Relaxed structures from a DFT study of the reaction Si3H8(g) → SiH(SiH3)2* + H* (dissociative adsorption; SiH(SiH3)2 goes to the Si adatom and H to the Si rest atom) at an adatom and the nearest rest atom (bare Si and bare Si) on clean Si(111)-2×2 with adatoms

They can include metastable forms, forms that only their symmetry keeps from distorting, and reference structures, such as a clean host or a free molecule. Many lattices were held, and may come from another functional. Learned potentials proposed many of the starting structures, and made any amorphous part.

A slab (20 H and 102 Si atoms), relaxed in r2SCAN+rVV10 with the first 36 atoms held:
122
Lattice="13.3149 0 0 6.6575 11.5311 0 0 0 30" pbc="T T F"
H 0 0 6
H 6.657 0 6
H 3.329 1.922 6
H 9.986 1.922 6
H 6.658 3.844 6
H 13.315 3.844 6
H 3.329 5.766 6
H 9.986 5.766 6
H 6.657 7.687 6
H 13.315 7.687 6
H 9.986 9.609 6
H 16.644 9.609 6
Si 0 0 7.49
Si 6.657 0 7.49
Si 3.329 1.922 7.49
Si 9.986 1.922 7.49
Si 6.658 3.844 7.49
Si 13.315 3.844 7.49
Si 3.329 5.766 7.49
Si 9.986 5.766 7.49
Si 6.657 7.687 7.49
Si 13.315 7.687 7.49
Si 9.986 9.609 7.49
Si 16.644 9.609 7.49
Si 2.219 0 8.275
Si 8.877 0 8.275
Si 5.548 1.922 8.275
Si 12.205 1.922 8.275
Si 2.219 3.844 8.275
Si 8.877 3.844 8.275
Si 5.548 5.766 8.275
Si 12.205 5.766 8.275
Si 8.877 7.687 8.275
Si 15.534 7.687 8.275
Si 5.548 9.609 8.275
Si 12.205 9.609 8.275
Si 2.215 0.006 10.635
Si 5.548 1.922 10.587
Si 12.213 1.921 10.636
Si 2.216 3.837 10.635
Si 8.874 3.85 10.635
Si 5.555 5.766 10.635
Si 12.206 5.765 10.587
Si 8.873 7.681 10.635
Si 15.53 7.694 10.635
Si 5.548 9.608 10.586
Si 12.212 9.61 10.636
Si 15.53 11.525 10.635
Si 4.45 0.021 11.392
Si 7.743 1.922 11.392
Si 4.45 3.823 11.392
Si 11.109 3.864 11.391
Si 14.401 5.765 11.391
Si 4.45 7.708 11.391
Si 11.108 7.667 11.391
Si 7.743 9.608 11.392
Si 17.766 11.509 11.391
Si 1.11 1.921 11.457
Si 7.767 5.765 11.456
Si 14.425 9.609 11.456
Si 4.476 0.066 13.744
Si 7.691 1.922 13.743
Si 4.477 3.778 13.743
Si 11.135 3.909 13.742
Si 14.349 5.765 13.742
Si 11.134 7.621 13.743
Si 4.477 7.752 13.742
Si 7.691 9.608 13.744
Si 17.792 11.464 13.741
Si 1.11 1.921 13.831
Si 7.767 5.765 13.829
Si 14.425 9.61 13.83
Si 9.988 1.921 14.164
Si 3.328 5.765 14.166
Si 9.986 9.609 14.17
Si 13.32 3.836 14.649
Si 6.662 3.85 14.649
Si 9.979 5.765 14.649
Si 6.662 7.68 14.649
Si 13.32 7.694 14.646
Si 16.637 9.608 14.647
Si 0.003 0.005 14.651
Si 3.322 1.922 14.651
Si 13.318 11.525 14.651
Si 9.987 1.923 16.436
Si 16.641 5.767 16.438
Si 9.983 9.61 16.443
Si 6.586 3.719 17.049
Si 10.129 5.764 17.048
Si 13.242 7.564 17.047
Si 16.79 9.61 17.049
Si 6.583 0.126 17.052
Si 3.475 1.924 17.053
Si 13.243 3.97 17.051
Si 6.585 7.811 17.05
Si 6.584 11.406 17.053
Si 8.93 0.093 17.559
Si 12.096 1.922 17.563
Si 8.933 3.745 17.564
Si 2.274 3.939 17.563
Si 5.436 5.765 17.559
Si 15.588 7.594 17.561
Si 8.93 7.779 17.566
Si 12.095 9.609 17.563
Si 8.932 11.438 17.565
Si 5.549 1.925 18.167
Si 12.205 5.769 18.158
Si 5.548 9.607 18.165
Si 9.985 1.916 18.838
Si 3.331 5.767 18.84
Si 9.985 9.606 18.846
H 7.974 5.651 19.706
H 11.233 4.103 20.933
H 7.834 2.293 21.089
Si 7.483 5.444 21.099
H 5.998 5.474 21.079
H 7.974 6.575 21.927
Si 8.284 3.42 21.95
Si 10.617 3.491 22.139
H 11.182 2.129 22.325
H 7.709 3.216 23.309
H 10.961 4.317 23.324

A slab (20 H and 102 Si atoms), relaxed in r2SCAN+rVV10 with the first 36 atoms held:
122
Lattice="13.3149 0 0 6.6575 11.5311 0 0 0 30" pbc="T T F"
H 0 0 6
H 6.657 0 6
H 3.329 1.922 6
H 9.986 1.922 6
H 6.658 3.844 6
H 13.315 3.844 6
H 3.329 5.766 6
H 9.986 5.766 6
H 6.657 7.687 6
H 13.315 7.687 6
H 9.986 9.609 6
H 16.644 9.609 6
Si 0 0 7.49
Si 6.657 0 7.49
Si 3.329 1.922 7.49
Si 9.986 1.922 7.49
Si 6.658 3.844 7.49
Si 13.315 3.844 7.49
Si 3.329 5.766 7.49
Si 9.986 5.766 7.49
Si 6.657 7.687 7.49
Si 13.315 7.687 7.49
Si 9.986 9.609 7.49
Si 16.644 9.609 7.49
Si 2.219 0 8.275
Si 8.877 0 8.275
Si 5.548 1.922 8.275
Si 12.205 1.922 8.275
Si 2.219 3.844 8.275
Si 8.877 3.844 8.275
Si 5.548 5.766 8.275
Si 12.205 5.766 8.275
Si 8.877 7.687 8.275
Si 15.534 7.687 8.275
Si 5.548 9.609 8.275
Si 12.205 9.609 8.275
Si 2.213 0.005 10.638
Si 5.541 1.922 10.582
Si 12.208 1.921 10.636
Si 15.528 3.839 10.638
Si 8.876 3.85 10.635
Si 5.555 5.768 10.638
Si 12.209 5.77 10.584
Si 8.875 7.683 10.639
Si 15.531 7.693 10.639
Si 5.55 9.603 10.583
Si 12.213 9.609 10.638
Si 15.534 11.526 10.635
Si 4.449 0.02 11.392
Si 7.732 1.922 11.377
Si 4.449 3.825 11.39
Si 11.115 3.875 11.386
Si 14.401 5.767 11.399
Si 4.45 7.708 11.4
Si 11.109 7.667 11.398
Si 7.742 9.608 11.399
Si 17.773 11.497 11.386
Si 14.42 1.922 11.455
Si 7.768 5.765 11.456
Si 14.427 9.611 11.455
Si 4.479 0.057 13.748
Si 7.708 1.922 13.715
Si 4.48 3.788 13.744
Si 11.129 3.906 13.729
Si 17.79 11.467 13.724
Si 14.405 1.922 13.83
Si 7.775 5.775 13.831
Si 14.344 5.758 13.755
Si 11.131 7.616 13.754
Si 17.785 7.761 13.757
Si 7.686 9.615 13.756
Si 14.433 9.602 13.831
Si 9.992 1.918 14.142
Si 16.641 5.769 14.177
Si 9.983 9.604 14.181
Si 3.312 1.923 14.613
Si 6.675 3.849 14.625
Si 13.333 11.527 14.628
Si 13.309 0.007 14.668
Si 13.306 3.836 14.667
Si 9.982 5.758 14.666
Si 6.658 7.682 14.657
Si 13.318 7.694 14.655
Si 16.638 9.622 14.667
Si 9.988 1.925 16.377
Si 16.63 5.778 16.455
Si 9.969 9.603 16.458
Si 6.684 0.02 17.027
Si 3.339 1.926 17.008
Si 6.686 3.827 17.022
Si 13.199 3.941 17.071
Si 10.119 5.741 17.069
Si 13.24 7.552 17.061
Si 6.582 7.826 17.064
Si 16.78 9.639 17.073
Si 19.856 11.437 17.072
Si 9.013 0.176 17.629
Si 11.996 1.924 17.616
Si 9.012 3.673 17.621
Si 15.546 3.969 17.586
Si 5.426 5.787 17.584
Si 15.588 7.613 17.57
Si 8.928 7.763 17.575
Si 12.081 9.589 17.584
Si 8.887 11.412 17.587
Si 5.549 1.925 17.763
Si 12.197 5.763 18.167
Si 18.857 9.616 18.174
Si 16.632 5.778 18.864
Si 9.974 9.597 18.866
Si 9.998 1.927 19.057
H 5.538 1.927 19.258
H 13.006 3.527 20.783
H 9.699 5.31 20.838
H 13.145 1.15 21.2
H 7.654 4.11 21.294
Si 10.202 2.263 21.37
Si 12.515 2.421 21.647
Si 9.073 4.278 21.706
H 9.615 1.156 22.176
H 12.917 2.689 23.052
H 9.109 4.744 23.117

A slab (20 H and 102 Si atoms), relaxed in r2SCAN+rVV10 with the first 36 atoms held:
122
Lattice="13.3149 0 0 6.6575 11.5311 0 0 0 30" pbc="T T F"
H 0 0 6
H 6.657 0 6
H 3.329 1.922 6
H 9.986 1.922 6
H 6.658 3.844 6
H 13.315 3.844 6
H 3.329 5.766 6
H 9.986 5.766 6
H 6.657 7.687 6
H 13.315 7.687 6
H 9.986 9.609 6
H 16.644 9.609 6
Si 0 0 7.49
Si 6.657 0 7.49
Si 3.329 1.922 7.49
Si 9.986 1.922 7.49
Si 6.658 3.844 7.49
Si 13.315 3.844 7.49
Si 3.329 5.766 7.49
Si 9.986 5.766 7.49
Si 6.657 7.687 7.49
Si 13.315 7.687 7.49
Si 9.986 9.609 7.49
Si 16.644 9.609 7.49
Si 2.219 0 8.275
Si 8.877 0 8.275
Si 5.548 1.922 8.275
Si 12.205 1.922 8.275
Si 2.219 3.844 8.275
Si 8.877 3.844 8.275
Si 5.548 5.766 8.275
Si 12.205 5.766 8.275
Si 8.877 7.687 8.275
Si 15.534 7.687 8.275
Si 5.548 9.609 8.275
Si 12.205 9.609 8.275
Si 2.212 0.005 10.634
Si 5.549 1.921 10.587
Si 12.208 1.921 10.635
Si 15.529 3.838 10.634
Si 8.876 3.851 10.634
Si 5.554 5.767 10.635
Si 12.205 5.764 10.591
Si 8.876 7.685 10.634
Si 15.532 7.691 10.633
Si 5.548 9.609 10.591
Si 12.211 9.607 10.635
Si 15.534 11.525 10.634
Si 4.447 0.019 11.387
Si 7.747 1.923 11.386
Si 14.421 1.922 11.448
Si 4.449 3.823 11.388
Si 11.108 3.863 11.4
Si 7.769 5.769 11.447
Si 14.401 5.766 11.395
Si 4.45 7.707 11.396
Si 11.108 7.666 11.398
Si 7.743 9.608 11.398
Si 14.426 9.607 11.445
Si 17.766 11.51 11.399
Si 4.467 0.048 13.739
Si 7.715 1.921 13.737
Si 4.47 3.788 13.74
Si 14.351 5.766 13.747
Si 17.789 7.751 13.748
Si 14.408 1.92 13.819
Si 11.133 3.903 13.753
Si 7.777 5.78 13.817
Si 11.131 7.621 13.751
Si 7.695 9.607 13.75
Si 14.434 9.593 13.814
Si 17.791 11.468 13.752
Si 9.998 1.919 14.218
Si 16.64 5.77 14.185
Si 9.982 9.598 14.203
Si 3.316 1.918 14.609
Si 6.668 3.853 14.6
Si 13.323 11.52 14.595
Si 0.004 0.002 14.656
Si 13.32 3.839 14.652
Si 9.981 5.763 14.657
Si 6.66 7.681 14.652
Si 13.319 7.693 14.65
Si 16.637 9.607 14.652
Si 9.983 1.924 16.49
Si 16.64 5.773 16.462
Si 9.985 9.609 16.477
Si 3.298 1.92 17.006
Si 6.68 3.873 16.992
Si 13.336 11.501 16.986
Si 13.228 3.96 17.052
Si 10.125 5.776 17.056
Si 13.249 7.559 17.051
Si 6.598 7.822 17.053
Si 16.785 9.606 17.052
Si 19.888 11.418 17.054
Si 5.553 1.922 17.454
Si 8.975 0.092 17.629
Si 12.091 1.922 17.594
Si 8.978 3.756 17.632
Si 15.561 3.98 17.599
Si 5.418 5.81 17.596
Si 15.589 7.596 17.571
Si 8.935 7.785 17.59
Si 12.076 9.569 17.612
Si 8.9 11.398 17.615
Si 12.205 5.766 18.153
Si 18.861 9.612 18.154
Si 16.636 5.786 18.916
Si 10.013 1.922 18.982
Si 9.98 9.594 18.951
H 5.787 1.858 19.323
Si 5.843 1.831 20.898
H 6.291 4.964 20.893
H 12.86 10.212 20.94
H 8.351 3.725 21.24
H 14.965 11.41 21.157
H 4.401 1.842 21.273
Si 6.908 3.798 21.574
Si 13.539 11.376 21.562
H 6.756 3.955 23.043
H 13.456 11.258 23.04

A slab (20 H and 102 Si atoms, net moment 2 μB), relaxed in r2SCAN+rVV10 with the first 36 atoms held:
122
Lattice="13.3149 0 0 6.6575 11.5311 0 0 0 30" pbc="T T F"
H 0 0 6
H 6.657 0 6
H 3.329 1.922 6
H 9.986 1.922 6
H 6.658 3.844 6
H 13.315 3.844 6
H 3.329 5.766 6
H 9.986 5.766 6
H 6.657 7.687 6
H 13.315 7.687 6
H 9.986 9.609 6
H 16.644 9.609 6
Si 0 0 7.49
Si 6.657 0 7.49
Si 3.329 1.922 7.49
Si 9.986 1.922 7.49
Si 6.658 3.844 7.49
Si 13.315 3.844 7.49
Si 3.329 5.766 7.49
Si 9.986 5.766 7.49
Si 6.657 7.687 7.49
Si 13.315 7.687 7.49
Si 9.986 9.609 7.49
Si 16.644 9.609 7.49
Si 2.219 0 8.275
Si 8.877 0 8.275
Si 5.548 1.922 8.275
Si 12.205 1.922 8.275
Si 2.219 3.844 8.275
Si 8.877 3.844 8.275
Si 5.548 5.766 8.275
Si 12.205 5.766 8.275
Si 8.877 7.687 8.275
Si 15.534 7.687 8.275
Si 5.548 9.609 8.275
Si 12.205 9.609 8.275
Si 2.214 0.006 10.636
Si 5.549 1.923 10.588
Si 12.206 1.922 10.634
Si 8.876 3.849 10.636
Si 15.529 3.838 10.636
Si 5.555 5.768 10.636
Si 12.206 5.764 10.587
Si 8.875 7.685 10.635
Si 15.532 7.691 10.635
Si 12.213 9.609 10.635
Si 18.861 9.609 10.587
Si 15.533 11.527 10.636
Si 4.45 0.021 11.39
Si 7.741 1.923 11.394
Si 14.418 1.922 11.448
Si 4.449 3.825 11.391
Si 11.11 3.867 11.397
Si 7.769 5.767 11.449
Si 14.401 5.766 11.394
Si 4.45 7.709 11.395
Si 11.11 7.667 11.392
Si 7.742 9.61 11.394
Si 14.427 9.609 11.449
Si 17.767 11.507 11.398
Si 4.476 0.059 13.745
Si 7.711 1.924 13.743
Si 4.475 3.789 13.745
Si 11.129 3.904 13.745
Si 14.346 5.76 13.748
Si 11.134 7.619 13.744
Si 17.789 7.758 13.748
Si 7.687 9.616 13.747
Si 17.786 11.472 13.747
Si 14.401 1.922 13.818
Si 7.778 5.78 13.82
Si 14.435 9.597 13.821
Si 9.993 1.922 14.206
Si 16.64 5.772 14.177
Si 9.983 9.604 14.172
Si 3.304 1.923 14.606
Si 6.67 3.861 14.621
Si 6.66 7.683 14.647
Si 13.319 7.693 14.647
Si 13.33 11.516 14.621
Si 13.313 0.007 14.662
Si 13.313 3.837 14.658
Si 9.983 5.765 14.657
Si 16.638 9.613 14.662
Si 9.975 9.597 16.447
Si 9.996 1.916 16.474
Si 16.635 5.775 16.453
Si 6.683 0.001 17.024
Si 3.333 1.921 17.005
Si 6.681 3.84 17.019
Si 13.243 7.548 17.05
Si 6.586 7.822 17.049
Si 13.214 3.948 17.058
Si 10.126 5.752 17.054
Si 16.784 9.622 17.065
Si 19.871 11.427 17.064
Si 8.992 0.125 17.642
Si 12.057 1.923 17.627
Si 8.992 3.718 17.62
Si 15.554 3.969 17.582
Si 5.424 5.793 17.588
Si 15.587 7.606 17.573
Si 8.928 7.764 17.567
Si 12.08 9.576 17.581
Si 8.897 11.401 17.581
Si 5.554 1.921 17.657
Si 12.201 5.76 18.16
Si 5.548 9.61 18.163
Si 16.633 5.779 18.868
Si 9.974 9.588 18.862
Si 9.998 1.932 19.053
H 7.497 6.262 19.907
H 6.933 2.77 20.16
H 9.707 5.407 20.379
Si 8.326 5.538 20.913
Si 7.389 3.451 21.407
H 8.854 0.698 22.085
H 8.371 6.362 22.15
H 6.173 3.674 22.24
H 10.292 2.607 22.433
Si 8.906 2.097 22.577
H 8.557 2.099 24.024

A slab (20 H and 102 Si atoms), relaxed in r2SCAN+rVV10 with the first 36 atoms held:
122
Lattice="13.3149 0 0 6.6575 11.5311 0 0 0 30" pbc="T T F"
H 0 0 6
H 6.657 0 6
H 3.329 1.922 6
H 9.986 1.922 6
H 6.658 3.844 6
H 13.315 3.844 6
H 3.329 5.766 6
H 9.986 5.766 6
H 6.657 7.687 6
H 13.315 7.687 6
H 9.986 9.609 6
H 16.644 9.609 6
Si 0 0 7.49
Si 6.657 0 7.49
Si 3.329 1.922 7.49
Si 9.986 1.922 7.49
Si 6.658 3.844 7.49
Si 13.315 3.844 7.49
Si 3.329 5.766 7.49
Si 9.986 5.766 7.49
Si 6.657 7.687 7.49
Si 13.315 7.687 7.49
Si 9.986 9.609 7.49
Si 16.644 9.609 7.49
Si 2.219 0 8.275
Si 8.877 0 8.275
Si 5.548 1.922 8.275
Si 12.205 1.922 8.275
Si 2.219 3.844 8.275
Si 8.877 3.844 8.275
Si 5.548 5.766 8.275
Si 12.205 5.766 8.275
Si 8.877 7.687 8.275
Si 15.534 7.687 8.275
Si 5.548 9.609 8.275
Si 12.205 9.609 8.275
Si 2.212 0.004 10.634
Si 5.548 1.921 10.587
Si 12.209 1.921 10.635
Si 15.529 3.838 10.635
Si 8.877 3.852 10.634
Si 5.555 5.767 10.635
Si 12.206 5.765 10.592
Si 8.876 7.685 10.634
Si 15.533 7.689 10.633
Si 5.548 9.608 10.591
Si 12.212 9.606 10.634
Si 15.534 11.524 10.634
Si 4.447 0.019 11.384
Si 7.747 1.924 11.384
Si 14.422 1.921 11.449
Si 4.45 3.824 11.388
Si 11.109 3.863 11.399
Si 7.77 5.768 11.448
Si 14.402 5.765 11.396
Si 4.45 7.707 11.397
Si 11.108 7.666 11.398
Si 7.743 9.608 11.398
Si 14.428 9.605 11.443
Si 17.767 11.51 11.399
Si 4.466 0.044 13.734
Si 7.714 1.921 13.735
Si 4.471 3.788 13.74
Si 14.352 5.766 13.748
Si 4.475 7.75 13.749
Si 14.41 1.919 13.82
Si 11.134 3.903 13.753
Si 7.778 5.779 13.818
Si 11.131 7.622 13.751
Si 7.695 9.606 13.751
Si 14.437 9.59 13.81
Si 17.793 11.467 13.752
Si 9.998 1.919 14.209
Si 16.641 5.77 14.189
Si 9.981 9.597 14.207
Si 3.32 1.917 14.607
Si 6.668 3.852 14.604
Si 13.324 11.516 14.584
Si 0.005 0.002 14.658
Si 13.32 3.838 14.653
Si 9.983 5.763 14.657
Si 6.661 7.68 14.653
Si 13.32 7.692 14.651
Si 16.638 9.607 14.651
Si 9.986 1.924 16.483
Si 16.64 5.773 16.465
Si 9.983 9.61 16.48
Si 3.295 1.916 17.004
Si 6.679 3.873 17.001
Si 13.335 11.495 16.972
Si 13.23 3.961 17.053
Si 10.127 5.783 17.055
Si 13.248 7.563 17.052
Si 6.602 7.821 17.054
Si 16.787 9.605 17.053
Si 19.892 11.415 17.056
Si 5.555 1.916 17.444
Si 8.974 0.092 17.62
Si 12.092 1.92 17.589
Si 8.981 3.76 17.621
Si 15.563 3.978 17.603
Si 5.419 5.811 17.603
Si 15.587 7.597 17.572
Si 8.938 7.789 17.596
Si 12.073 9.571 17.61
Si 8.902 11.395 17.624
Si 12.205 5.768 18.154
Si 5.547 9.61 18.154
Si 16.636 5.787 18.92
Si 10.008 1.924 18.959
Si 9.982 9.594 18.972
H 5.713 1.732 19.301
H 13.356 9.987 20.575
Si 5.584 1.438 20.845
H 4.141 1.115 21.005
H 8.384 0.065 21.273
H 7.562 3.798 21.427
H 5.252 4.533 21.407
Si 13.627 11.175 21.421
Si 6.179 3.46 21.848
H 13.375 10.836 22.846
H 6.132 3.343 23.327

A slab (20 H and 102 Si atoms, net moment 2 μB), relaxed in r2SCAN+rVV10 with the first 36 atoms held:
122
Lattice="13.3149 0 0 6.6575 11.5311 0 0 0 30" pbc="T T F"
H 0 0 6
H 6.657 0 6
H 3.329 1.922 6
H 9.986 1.922 6
H 6.658 3.844 6
H 13.315 3.844 6
H 3.329 5.766 6
H 9.986 5.766 6
H 6.657 7.687 6
H 13.315 7.687 6
H 9.986 9.609 6
H 16.644 9.609 6
Si 0 0 7.49
Si 6.657 0 7.49
Si 3.329 1.922 7.49
Si 9.986 1.922 7.49
Si 6.658 3.844 7.49
Si 13.315 3.844 7.49
Si 3.329 5.766 7.49
Si 9.986 5.766 7.49
Si 6.657 7.687 7.49
Si 13.315 7.687 7.49
Si 9.986 9.609 7.49
Si 16.644 9.609 7.49
Si 2.219 0 8.275
Si 8.877 0 8.275
Si 5.548 1.922 8.275
Si 12.205 1.922 8.275
Si 2.219 3.844 8.275
Si 8.877 3.844 8.275
Si 5.548 5.766 8.275
Si 12.205 5.766 8.275
Si 8.877 7.687 8.275
Si 15.534 7.687 8.275
Si 5.548 9.609 8.275
Si 12.205 9.609 8.275
Si 2.215 0.004 10.636
Si 5.547 1.921 10.587
Si 12.21 1.923 10.635
Si 2.215 3.838 10.635
Si 8.875 3.853 10.636
Si 5.556 5.767 10.636
Si 12.206 5.768 10.587
Si 8.876 7.688 10.635
Si 15.533 7.692 10.634
Si 5.55 9.609 10.587
Si 12.21 9.608 10.636
Si 15.532 11.525 10.635
Si 4.45 0.022 11.394
Si 7.744 1.924 11.388
Si 14.422 1.921 11.45
Si 4.451 3.824 11.389
Si 11.109 3.866 11.394
Si 14.401 5.766 11.392
Si 4.452 7.709 11.394
Si 11.11 7.665 11.398
Si 7.74 9.61 11.399
Si 14.425 9.607 11.447
Si 17.766 11.51 11.392
Si 7.77 5.772 11.45
Si 4.466 0.049 13.742
Si 7.7 1.919 13.742
Si 4.47 3.782 13.743
Si 11.132 3.917 13.748
Si 14.348 5.769 13.745
Si 11.131 7.631 13.745
Si 4.485 7.753 13.747
Si 7.701 9.611 13.747
Si 17.797 11.466 13.745
Si 14.408 1.92 13.822
Si 7.78 5.786 13.823
Si 14.432 9.594 13.817
Si 9.994 1.923 14.172
Si 16.644 5.771 14.169
Si 9.984 9.605 14.213
Si 3.309 1.918 14.62
Si 13.319 3.84 14.647
Si 6.67 3.863 14.607
Si 16.64 9.61 14.645
Si 13.324 11.511 14.616
Si 0.005 0.003 14.661
Si 9.984 5.771 14.664
Si 6.665 7.687 14.663
Si 13.316 7.693 14.655
Si 9.996 1.922 16.445
Si 16.641 5.775 16.445
Si 9.98 9.604 16.48
Si 3.319 1.897 17.019
Si 6.652 3.839 17.008
Si 16.796 9.602 17.046
Si 13.297 11.512 17.012
Si 13.23 3.978 17.051
Si 10.127 5.807 17.067
Si 13.232 7.577 17.053
Si 6.617 7.829 17.066
Si 6.601 11.401 17.063
Si 8.962 0.092 17.585
Si 12.109 1.915 17.566
Si 8.976 3.762 17.581
Si 15.571 3.965 17.578
Si 5.426 5.812 17.582
Si 15.576 7.599 17.554
Si 8.952 7.822 17.634
Si 12.039 9.573 17.632
Si 8.931 11.368 17.639
Si 5.543 1.915 17.663
Si 12.208 5.777 18.166
Si 18.861 9.611 18.167
Si 10.005 1.921 18.86
Si 16.631 5.786 18.861
Si 9.988 9.6 19.071
H 6.402 0.393 20.05
H 15.831 9.495 20.132
H 13.702 8.337 20.215
Si 14.597 9.28 20.938
Si 13.561 11.337 21.327
H 9.714 1.258 21.542
H 14.99 8.671 22.235
H 12.397 11.163 22.237
Si 8.429 1.285 22.3
H 7.925 2.681 22.289
H 8.715 0.883 23.7

A slab (20 H and 102 Si atoms), relaxed in r2SCAN+rVV10 with the first 36 atoms held:
122
Lattice="13.3149 0 0 6.6575 11.5311 0 0 0 30" pbc="T T F"
H 0 0 6
H 6.657 0 6
H 3.329 1.922 6
H 9.986 1.922 6
H 6.658 3.844 6
H 13.315 3.844 6
H 3.329 5.766 6
H 9.986 5.766 6
H 6.657 7.687 6
H 13.315 7.687 6
H 9.986 9.609 6
H 16.644 9.609 6
Si 0 0 7.49
Si 6.657 0 7.49
Si 3.329 1.922 7.49
Si 9.986 1.922 7.49
Si 6.658 3.844 7.49
Si 13.315 3.844 7.49
Si 3.329 5.766 7.49
Si 9.986 5.766 7.49
Si 6.657 7.687 7.49
Si 13.315 7.687 7.49
Si 9.986 9.609 7.49
Si 16.644 9.609 7.49
Si 2.219 0 8.275
Si 8.877 0 8.275
Si 5.548 1.922 8.275
Si 12.205 1.922 8.275
Si 2.219 3.844 8.275
Si 8.877 3.844 8.275
Si 5.548 5.766 8.275
Si 12.205 5.766 8.275
Si 8.877 7.687 8.275
Si 15.534 7.687 8.275
Si 5.548 9.609 8.275
Si 12.205 9.609 8.275
Si 2.213 0.006 10.635
Si 5.549 1.922 10.587
Si 12.208 1.923 10.634
Si 15.528 3.84 10.634
Si 8.877 3.852 10.634
Si 5.555 5.769 10.634
Si 12.206 5.766 10.591
Si 8.876 7.686 10.634
Si 15.532 7.692 10.634
Si 5.549 9.61 10.591
Si 12.212 9.608 10.635
Si 15.534 11.525 10.634
Si 4.448 0.02 11.387
Si 7.747 1.923 11.386
Si 14.421 1.923 11.448
Si 4.449 3.825 11.386
Si 11.109 3.865 11.399
Si 7.77 5.77 11.445
Si 14.402 5.768 11.396
Si 4.45 7.708 11.396
Si 11.108 7.668 11.398
Si 7.744 9.609 11.399
Si 14.426 9.609 11.448
Si 17.767 11.511 11.398
Si 4.469 0.05 13.74
Si 7.717 1.923 13.737
Si 4.47 3.79 13.737
Si 14.351 5.77 13.749
Si 17.788 7.754 13.748
Si 17.793 11.47 13.749
Si 14.407 1.924 13.818
Si 11.134 3.906 13.751
Si 7.778 5.785 13.814
Si 11.132 7.623 13.75
Si 7.695 9.611 13.752
Si 14.433 9.599 13.818
Si 10.001 1.921 14.212
Si 16.641 5.772 14.186
Si 9.983 9.6 14.204
Si 3.315 1.921 14.605
Si 6.67 3.858 14.594
Si 13.322 11.526 14.605
Si 0.005 0.006 14.657
Si 13.32 3.842 14.654
Si 9.982 5.766 14.655
Si 6.66 7.683 14.651
Si 13.319 7.697 14.652
Si 16.638 9.611 14.652
Si 9.987 1.923 16.483
Si 16.639 5.774 16.462
Si 9.986 9.613 16.478
Si 3.295 1.923 17
Si 6.681 3.874 16.982
Si 13.336 11.509 17
Si 13.224 3.96 17.054
Si 10.125 5.774 17.054
Si 13.246 7.563 17.054
Si 6.596 7.822 17.052
Si 16.786 9.611 17.051
Si 19.885 11.423 17.056
Si 5.549 1.93 17.466
Si 8.98 0.098 17.627
Si 12.085 1.924 17.604
Si 8.979 3.751 17.617
Si 15.558 3.981 17.599
Si 5.418 5.808 17.598
Si 15.588 7.601 17.566
Si 8.933 7.782 17.584
Si 12.076 9.574 17.622
Si 8.897 11.401 17.618
Si 12.202 5.768 18.154
Si 18.861 9.613 18.153
Si 16.633 5.79 18.913
Si 9.971 9.592 18.946
Si 10.007 1.926 18.988
H 5.666 1.989 19.338
H 7.594 4.812 20.451
H 7.456 1.116 20.696
Si 6.231 1.95 20.819
Si 6.683 4.161 21.425
H 5.397 4.9 21.475
H 10.835 11.165 21.454
Si 4.569 0.919 22.091
H 3.389 1.815 22.15
H 7.301 4.185 22.775
H 5.055 0.65 23.468
